Calculated properties

Cu2InMg (P63/mmc), copper-site silver (Ag_{Cu}), substituted fraction x = 1/12 by PBEsol => N(E) within ~0.4 eV of EF 0.283 states/eV per atom